Calculated properties

DFT-HSE06 run on bixbyite indium oxide, S-for-O substitution, charge +1, spin 1/2, about C1 symmetry, nucleus: In with 5 O at 2.08 to 2.34 Å and 1 S at 2.36 Å, 2.36 Å from the atom with the most spin (remark: this charge is never the stable one; the isotropic part lacks core polarization) finished: A(¹¹⁵In) principal value (smallest in magnitude) = -30.0 MHz, principal ¹¹⁵In hyperfine coupling constant of intermediate magnitude = -39.6 MHz, principal ¹¹⁵In hyperfine coupling constant of largest magnitude = -46.0 MHz
DFT-HSE06 run on IGZO (InGaZnO4) [P2/m], In-site vacancy, Ga and Zn ordered in rows, charge -2, spin 1/2, on the In site with 6 O at a mean 2.19 Å, about Cs symmetry, nucleus: In with 6 O at 2.09 to 2.26 Å, 2.23 Å from the atom with the most spin, mean of 2 alike (remark: the isotropic part lacks core polarization) finished: A(¹¹⁵In) principal value (smallest in magnitude) = -73.7 MHz, principal ¹¹⁵In hyperfine coupling constant of intermediate magnitude = -74.8 MHz, principal ¹¹⁵In hyperfine coupling constant of largest magnitude = -80.6 MHz